At the HSEsol level, Ge₁₀MoNaSe₄Te₈ in #156 shows a D_calc of 6.05 g/cm^3 and an E_hull (compound itself excluded from the hull) of 109 meV atom⁻¹.
According to r²SCAN+U, Ba2CeN2 in R-3m has a D_calc of 5.56 g/cm^3 and a DOS(E_F) of 0.47 per eV per atom.
At the r²SCAN+rVV10 level, CuK₂P in #63 shows a D_calc of 2.82 g/cm^3, an E_hull (compound itself excluded from the hull) of -30 meV atom⁻¹ and a cohesion energy of 2.81 eV per atom.
At the r²SCAN level, As₃Sc₄Se in #164 shows a D_calc of 4.82 g/cm^3, an E_hull (compound itself excluded from the hull) of 58 meV atom⁻¹, a cohesion energy of 5.05 eV per atom and a DOS(E_F) of 0.36 per eV per atom.
According to r²SCAN+rVV10, BaFGeIn in #129 has a D_calc of 6.03 g/cm^3, an E_hull (compound itself excluded from the hull) of -1 meV atom⁻¹, a cohesion energy of 4.32 eV per atom and a DOS(E_F) of 0.12 per eV per atom.
At the r²SCAN level, HfZn in #166 shows a D_calc of 11.50 g/cm^3, an E_hull (compound itself excluded from the hull) of 11 meV atom⁻¹, a cohesion energy of 4.15 eV per atom and a DOS(E_F) of 0.58 per eV per atom.
At the r²SCAN level, Ni₂PdTi in #123 shows a D_calc of 8.98 g/cm^3, an E_hull (compound itself excluded from the hull) of 55 meV atom⁻¹, a cohesion energy of 5.00 eV per atom and a DOS(E_F) of 0.23 per eV per atom.
At the r²SCAN level, S₄Ta₆Tl in #26 shows a D_calc of 10.11 g/cm^3 and a DOS(E_F) of 0.36 per eV per atom.
At the r²SCAN level, Al₂Au₆Hf₇N₅ in #8 shows a D_calc of 14.04 g/cm^3, an E_hull (compound itself excluded from the hull) of 373 meV atom⁻¹, a cohesion energy of 5.66 eV per atom and a DOS(E_F) of 0.34 per eV per atom.
At the r²SCAN level, K₃N₈O₈Sc₄Zr₈ in #160 shows a D_calc of 5.09 g/cm^3, a cohesion energy of 6.56 eV per atom and a DOS(E_F) of 0.168 per eV per atom.
At the r²SCAN level, Ca2Mg2ThGe3O12 in Ibca shows a D_calc of 5.19 g/cm^3, an E_hull (compound itself excluded from the hull) of 100 meV atom⁻¹ and a cohesion energy of 5.66 eV per atom.
At the r²SCAN level, PtGeS in Pca21 shows a D_calc of 9.69 g/cm^3, an E_hull (compound itself excluded from the hull) of -213 meV atom⁻¹ and a cohesion energy of 4.85 eV per atom.
At the r²SCAN+rVV10 level, SiTe₂ in #14 shows a D_calc of 4.37 g/cm^3, an E_hull (compound itself excluded from the hull) of 14 meV atom⁻¹ and a cohesion energy of 3.34 eV per atom. Experimentally, SiTe2 (phase not stated) has a density of 4.39 g/cm³.
At the r²SCAN+rVV10 level, Ba₂O₇Sr₂ in #51 shows a D_calc of 5.36 g/cm^3, an E_hull (compound itself excluded from the hull) of 53 meV atom⁻¹ and a cohesion energy of 4.84 eV per atom.
At the r²SCAN level, Ag₃Ir₈O₃₆Sr₉ in #146 shows a D_calc of 6.39 g/cm^3 and a cohesion energy of 4.78 eV per atom.
At the r²SCAN level, RbGaC9Te2 in Fmmm shows a D_calc of 3.42 g/cm^3, an E_hull (compound itself excluded from the hull) of 47 meV atom⁻¹, a cohesion energy of 6.12 eV per atom and a DOS(E_F) of 0.02 per eV per atom.
At the r²SCAN+rVV10 level, Li3Ba2AgTe4 in Pmc21 shows a D_calc of 5.24 g/cm^3, an E_hull (compound itself excluded from the hull) of 12 meV atom⁻¹ and a cohesion energy of 3.63 eV per atom.
At the r²SCAN level, Tc₃TiV₂ in #65 shows a D_calc of 8.79 g/cm^3, an E_hull (compound itself excluded from the hull) of 0 meV atom⁻¹, a cohesion energy of 5.96 eV per atom and a DOS(E_F) of 0.64 per eV per atom.
At the r²SCAN level, Li3PO4 in P-43m shows a D_calc of 2.53 g/cm^3 and a cohesion energy of 4.97 eV per atom. Experiment gives Li3PO4 (orthorhombic) a density of 2.46 g/cm³ (298 K).
According to r²SCAN+rVV10, Bi₂NaSe₄Sr in #119 has a D_calc of 6.29 g/cm^3, an E_hull (compound itself excluded from the hull) of 68 meV atom⁻¹, a cohesion energy of 3.41 eV per atom and a DOS(E_F) of 0.23 per eV per atom.
At the r²SCAN level, O₆SnV₂ in #162 shows a D_calc of 5.62 g/cm^3, an E_hull (compound itself excluded from the hull) of 52 meV atom⁻¹, a cohesion energy of 5.62 eV per atom and a DOS(E_F) of 0.05 per eV per atom.
According to r²SCAN+rVV10, N₂PoZr₂ in #11 has a D_calc of 7.37 g/cm^3 and a cohesion energy of 6.38 eV per atom.
According to r²SCAN, Ba5Nb6O18 in P4/mmm has a D_calc of 6.30 g/cm^3, an E_hull (compound itself excluded from the hull) of 4 meV atom⁻¹, a cohesion energy of 6.56 eV per atom and a DOS(E_F) of 0.21 per eV per atom.
According to r²SCAN+rVV10, MgMo2O6 in P42/mnm has a D_calc of 5.34 g/cm^3, an E_hull (compound itself excluded from the hull) of 51 meV atom⁻¹ and a cohesion energy of 5.79 eV per atom.